Q: What does r²SCAN give for Cu₂Sc (P6/mmm)?
A: The magnetic moment per atom is 0.00 μB per atom.

Task: estimate the HSE result for ScAlO3 perovskite (Pnma).
Answer: magnetic moment per atom 0.00 μB per atom

Task: estimate the r²SCAN result for Fe₂Si₂U (I4/mmm).
Answer: magnetic moment per atom 0.43 μB per atom

Task: estimate the r2SCAN+rVV10 result for Ca₃SSe₂ (Cc).
Answer: magnetic moment per atom 0.00 μB per atom

Q: What does vdW-DF-cx give for KNaSe (Pnma)?
A: The magnetic moment per atom is 0.00 μB per atom.

Q: What does r²SCAN give for AsAuCa (P6₃/mmc)?
A: The magnetic moment per atom is 0.00 μB per atom.

Q: What does r2SCAN+rVV10 give for Cu4TiSe4 (I-42m)?
A: The magnetic moment per atom is 0.00 μB per atom.

Task: estimate the r2SCAN+rVV10 result for Cs2NaAsBr6 (Fm-3m).
Answer: magnetic moment per atom 0.00 μB per atom